DFT results

r²SCAN predicts that intermetallic Nb2V4InSn(112) (P4/mmm) has a WF of 4.57 eV.

r²SCAN predicts that the (001) surface plane of titanium molybdenum silicide TiMo2Si (P4_2/mmc) has a WF of 3.74 eV.

PBEsol predicts that intermetallic Fe3Ni2(112) (C2/m) has a WF of 5.06 eV.

r²SCAN gives the (211) surface plane of manganese niobium antimonide Mn2NbSb (I4/mmm) a WF of 4.35 eV.

r²SCAN gives intermetallic Mn4RhAl(010) (Amm2) a WF of 4.03 eV.

r²SCAN gives the (100) surface plane of manganese cobalt germanide Mn2CoGe (I-4m2) a WF of 4.40 eV.

r²SCAN gives intermetallic MnRu3(221) (Pm-3m) a WF of 4.44 eV.

r2SCAN+rVV10 gives GaGe2InSnTe(012) (Pmma) a WF of 4.50 eV.

r²SCAN predicts that the (101) surface plane of vanadium rhodium germanide VRhGe (Pnma) has a WF of 4.30 eV.

r²SCAN gives intermetallic MnPd4Ag(111) (P4/mmm) a WF of 4.55 eV.

r²SCAN gives the (0001) surface plane of nickel aluminum oxide Ni18AlO38 (R-3) (no spin) a WF of 8.63 eV.

r²SCAN gives the (11-22) surface of Hf2Mn3Si (P63/mmc) a WF of 3.94 eV.

r²SCAN gives intermetallic HfRu3(221) (Pm-3m) a WF of 4.15 eV.

r²SCAN gives intermetallic LiIn3(210) (Pnma) a WF of 3.93 eV.

r²SCAN predicts that the (103) surface plane of lanthanum titanium nitride LaTiN2 (P4/nmm) has a WF of 2.95 eV.

r²SCAN predicts that intermetallic V4MnFe3(214) (P4/mmm) has a WF of 3.97 eV.

r²SCAN gives intermetallic Fe3Al(211) (Pm-3n) a WF of 4.26 eV.

PBEsol gives the (11-2) surface plane of manganese boride Mn2B5 (C2/m) (no spin) a WF of 5.21 eV.

PBEsol predicts that the (10-13) surface plane of zirconium oxide Zr3O (P6_222) has a WF of 3.63 eV.

r²SCAN predicts that intermetallic LiPt2Al(001) (I4/mmm) has a WF of 3.47 eV.

r²SCAN predicts that the (001) surface of YCoSi2 (Cmcm) (no spin) has a WF of 4.11 eV.

r2SCAN+rVV10 gives intermetallic Mn2HgSn(001) (C2/m) a WF of 4.29 eV.

r²SCAN gives the (010) surface plane of iron silicide FeSi (P2_1/c) a WF of 4.40 eV.

PBEsol predicts that intermetallic ScV4Pt5(211) (P4/m) has a WF of 4.67 eV.